DFT results

According to a learned potential, non-crystalline silicon-tellurium-selenium (20 at.% Si, 40 at.% Te and 40 at.% Se) has a density of 4.188 g/cm³, a number density of 28.58 atoms/nm³ and a mean coordination of 2.455.

At the r2SCAN with HSE06's shift level, non-crystalline Ge–Sb–Se (14 at.% Ge, 33 at.% Sb and 53 at.% Se) (remark: a learned potential made the glass) shows a refractive index at 1550 nm of 3.552.